Task: estimate the r²SCAN+rVV10 result for the (100) surface of SrBi2O4 [C2/m].
Answer: surface energy 0.18 J/m2

Q: What does r2SCAN meta-GGA give for the (20-1) surface of K2Zn3O4 [C2/c]?
A: The surface energy is 0.67 J/m2.

Q: What does r2SCAN meta-GGA give for the B2 PdCa (211) surface?
A: The surface energy is 0.80 J/m2.

Task: estimate the r²SCAN+rVV10 result for the (310) surface of Sc5Te4 [I4/m].
Answer: surface energy 0.64 J/m2

Task: estimate the r²SCAN+rVV10 result for the ZnLiRbS2 (001) surface [I-4m2, #119] (remark: may be polar).
Answer: surface energy 1.24 J/m2

Task: estimate the r2SCAN meta-GGA result for the SnNiZr10Sb4 (111) surface [I422, #97] (NSP calculation).
Answer: surface energy 1.59 J/m2

Task: estimate the r2SCAN meta-GGA result for the Pb2TeS (21-34) surface [R-3m, #166].
Answer: surface energy 0.25 J/m2

Q: What does r²SCAN+rVV10 give for the Cd2Rb2Si2O7 (11-1) surface [C2/c, #15]?
A: The surface energy is 0.62 J/m2.

Task: estimate the r2SCAN meta-GGA result for the In4ScLi3 (01-18) surface [R-3m, #166].
Answer: surface energy 0.75 J/m2

Task: estimate the r²SCAN+rVV10 result for the (011) surface of BaMnS2 [Pnma].
Answer: surface energy 0.66 J/m2

Q: What does r2SCAN meta-GGA give for the GaW2C (10-11) surface [P6_3/mmc, #194]?
A: The surface energy is 1.84 J/m2.

Q: What does r2SCAN meta-GGA give for the (001) surface of NiTeO3 [Pnma]?
A: The surface energy is 0.44 J/m2.

Q: What does r²SCAN+U give for the SnMnCaO4 (121) surface [Imma, #74]?
A: The surface energy is 0.98 J/m2.

Task: estimate the r2SCAN meta-GGA result for the Zn7SrO8 (11-20) surface [P3m1, #156].
Answer: surface energy 0.64 J/m2

Q: What does r2SCAN meta-GGA give for the NiZr3C (010) surface [Cmcm, #63] (NSP calculation)?
A: The surface energy is 2.00 J/m2.

Task: estimate the r²SCAN+rVV10 result for the PbCs6Se4 (21-30) surface [P6_3mc, #186].
Answer: surface energy 0.27 J/m2

Task: estimate the r2SCAN meta-GGA result for the chalcopyrite SnBeAs2 (101) surface [I-42d, #122].
Answer: surface energy 0.83 J/m2

Q: What does r2SCAN meta-GGA give for the Hg2La5 (221) surface [C2/c, #15]?
A: The surface energy is 0.81 J/m2.

Task: estimate the r²SCAN+rVV10 result for the (10-12) face of cinnabar (HgS).
Answer: surface energy 0.40 J/m2

Task: estimate the r²SCAN+rVV10 result for the P2Se5 (010) surface [P2_1/c, #14].
Answer: surface energy 0.16 J/m2

Task: estimate the r2SCAN meta-GGA result for the Cr3Ta2Si (20-21) surface [P6_3/mmc, #194] (NSP calculation).
Answer: surface energy 3.41 J/m2

Task: estimate the r2SCAN meta-GGA result for the AlScO3 (11-20) surface [P6_3cm, #185].
Answer: surface energy 1.23 J/m2

Task: estimate the r2SCAN meta-GGA result for the AlTi4C3 (10-11) surface [P6_3/mmc, #194].
Answer: surface energy 2.32 J/m2

Q: What does r2SCAN meta-GGA give for the Al3Ca3N5 (-121) surface [P-1, #2]?
A: The surface energy is 1.27 J/m2.

Task: estimate the r²SCAN+U result for the (110) surface of AlCrO3 [C2/c].
Answer: surface energy 1.46 J/m2

Q: What does r2SCAN meta-GGA give for the (311) surface of NbMo7 [Fm-3m] (remark: perhaps lowered by a distortion)?
A: The surface energy is 1.76 J/m2.

Q: What does r2SCAN meta-GGA give for the Mo2Nb3Ta2 (001) surface [I4mm, #107]?
A: The surface energy is 2.59 J/m2.

Q: What does r2SCAN meta-GGA give for the (100) surface of Na3Ag3Ga8 [Immm]?
A: The surface energy is 0.75 J/m2.

Task: estimate the r2SCAN meta-GGA result for the V2GdO4 (001) surface [Pnma, #62].
Answer: surface energy 1.72 J/m2

Q: What does r2SCAN meta-GGA give for the (110) surface of Cr2Mn3Ga [P4/mmm]?
A: The surface energy is 1.30 J/m2.

Task: estimate the r²SCAN+D4 result for the ScSbTe3 (103) surface [Pnma, #62].
Answer: surface energy 0.25 J/m2

Task: estimate the r2SCAN meta-GGA result for the (10-14) surface of α-LiAlO2 [R-3m].
Answer: surface energy 1.12 J/m2